compound, space group, functional, result
Ti6WAl5, No. 65, DFT (r2SCAN), mean Bader basin volume (Ti) 12.3 Å³; mean Bader basin volume (W) 26.3 Å³; mean Bader basin volume (Al) 18.5 Å³
Bi2Cu2ScO4Se2, No. 139, r2SCAN+rVV10, mean Bader basin volume (Bi) 19.6 Å³; mean Bader basin volume (Cu) 12.4 Å³; mean Bader basin volume (Sc) 8.7 Å³; mean Bader basin volume (O) 12.7 Å³; mean Bader basin volume (Se) 25.3 Å³
NaAgPbCl4, No. 74, r2SCAN+rVV10, mean Bader basin volume (Na) 9.0 Å³; mean Bader basin volume (Ag) 24.5 Å³; mean Bader basin volume (Pb) 23.9 Å³; mean Bader basin volume (Cl) 32.7 Å³
Hf2MnAg, No. 123, DFT (r2SCAN), mean Bader basin volume (Hf) 15.3 Å³; mean Bader basin volume (Mn) 17.5 Å³; mean Bader basin volume (Ag) 22.4 Å³
MgCo2SbO6, R3, r2SCAN+U, mean Bader basin volume (Mg) 4.7 Å³; mean Bader basin volume (Co) 8.4 Å³; mean Bader basin volume (Sb) 9.0 Å³; mean Bader basin volume (O) 12.1 Å³
Rh5Ir4Cu, No. 123, DFT (r2SCAN), mean Bader basin volume (Rh) 13.4 Å³; mean Bader basin volume (Ir) 14.8 Å³; mean Bader basin volume (Cu) 10.9 Å³
La2FeIr4Ge3, No. 115, DFT (r2SCAN), mean Bader basin volume (La) 20.1 Å³; mean Bader basin volume (Fe) 12.2 Å³; mean Bader basin volume (Ir) 22.2 Å³; mean Bader basin volume (Ge) 14.7 Å³
Cs3Ca2I2Cl5, No. 139, r2SCAN+rVV10, mean Bader basin volume (Cs) 38.8 Å³; mean Bader basin volume (Ca) 13.0 Å³; mean Bader basin volume (I) 58.3 Å³; mean Bader basin volume (Cl) 33.6 Å³
Sc2At3, C2/m, r2SCAN+rVV10, mean Bader basin volume (Sc) 18.1 Å³; mean Bader basin volume (At) 49.0 Å³
Tl4GaI5, No. 79, r2SCAN+rVV10, mean Bader basin volume (Tl) 33.4 Å³; mean Bader basin volume (Ga) 26.0 Å³; mean Bader basin volume (I) 49.0 Å³
BaPdAgSb2, P4/nmm, r2SCAN+rVV10, mean Bader basin volume (Ba) 26.9 Å³; mean Bader basin volume (Pd) 22.1 Å³; mean Bader basin volume (Ag) 22.5 Å³; mean Bader basin volume (Sb) 28.2 Å³
Sr3Au2In3, Cmcm, DFT (r2SCAN), mean Bader basin volume (Sr) 21.3 Å³; mean Bader basin volume (Au) 33.7 Å³; mean Bader basin volume (In) 33.0 Å³